Computed values

## monoclinic La2Rh3Cu7 (#10)
r2SCAN meta-GGA results
mean atoms-in-molecules (AIM) basin volume for La: 20.4 Å3
mean atoms-in-molecules (AIM) basin volume for Rh: 19.0 Å3
mean atoms-in-molecules (AIM) basin volume for Cu: 13.2 Å3

## orthorhombic Ca2Fe2O7 (#74)
r2SCAN+U results
mean atoms-in-molecules (AIM) basin volume for Ca: 11.3 Å3
mean atoms-in-molecules (AIM) basin volume for Fe: 6.4 Å3
mean atoms-in-molecules (AIM) basin volume for O: 12.3 Å3

## calciotantite (CaTa4O11)
r2SCAN meta-GGA results
mean atoms-in-molecules (AIM) basin volume for Ca: 12.5 Å3
mean atoms-in-molecules (AIM) basin volume for Ta: 8.9 Å3
mean atoms-in-molecules (AIM) basin volume for O: 13.7 Å3

## orthorhombic Ag4Zn5Sn (#71)
r2SCAN meta-GGA results
mean atoms-in-molecules (AIM) basin volume for Ag: 19.1 Å3
mean atoms-in-molecules (AIM) basin volume for Zn: 14.3 Å3
mean atoms-in-molecules (AIM) basin volume for Sn: 24.2 Å3

## tetragonal Cr8Fe (#139)
r2SCAN meta-GGA results
mean atoms-in-molecules (AIM) basin volume for Cr: 12.5 Å3
mean atoms-in-molecules (AIM) basin volume for Fe: 13.8 Å3

## monoclinic Cu2Te3 (#12)
r2SCAN+rVV10 results
mean atoms-in-molecules (AIM) basin volume for Cu: 13.8 Å3
mean atoms-in-molecules (AIM) basin volume for Te: 29.0 Å3

## YInO3 (R-3c)
r2SCAN meta-GGA results
mean atoms-in-molecules (AIM) basin volume for Y: 13.6 Å3
mean atoms-in-molecules (AIM) basin volume for In: 11.0 Å3
mean atoms-in-molecules (AIM) basin volume for O: 13.8 Å3

## hexagonal Sc8IrGa3 (#186)
r2SCAN meta-GGA results
mean atoms-in-molecules (AIM) basin volume for Sc: 13.1 Å3
mean atoms-in-molecules (AIM) basin volume for Ir: 38.3 Å3
mean atoms-in-molecules (AIM) basin volume for Ga: 34.4 Å3